Simulation summary

| Compound | Symmetry | System | Functional | Remark | Result |
|---|---|---|---|---|---|
| Cd$_{4}$Zn$_{4}$S$_{7}$Te | Pm | neutral point defect V$_{Zn}$ (site 2 of 4), 32 atoms per supercell, pure elements as reference | PBEsol | - | formation energy E$_{f}$ 2.86 eV |
| Au$_{4}$GeSb$_{3}$ | Pm$\bar{3}$m | - | HSE03 | - | average DOS within approximately ±0.4 eV of the Fermi level 0.397 states/eV per atom |
| Bi$_{2}$FeAlO$_{6}$ | R$\bar{3}$ | neutral point defect V$_{Bi}$, 40-site supercell | HSE06 | not the ground state; doubtful: the moment doesn't fit the electron count, so bands are partly filled on this k-mesh | calculated widest gap in the density of states around E$_{F}$ 1.424 eV; calculated ε(lowest unoccupied) − ε(highest occupied) 0.000 eV; net spin magnetisation per cell 17.5 μB; maximum atom-resolved spin moment 4.203 μB |
| Ru2Co2NiAl5 | - | (11-20) film, about 8 Å thick (on the ordered crystal's own axes) | PBEsol | - | a 7.088 Å; b-axis lattice constant 8.687 Å; average nearest-neighbor distance 2.458 Å; geometric thickness (center to center of the outermost atoms) 6.378 Å |